Crystal & Space group & Method & Density [g/cm³] & Mean distance to the nearest neighbour [Å] & Lattice constant a [Å] & Lattice constant b [Å] & Lattice constant c [Å] & Mean distance from Si to its 6 nearest neighbours [Å] \\
\hline
SnSiO4 & Immm & PBE & 5.649 & 1.851 & 6.459 & 6.489 & 11.83 & 1.862 \\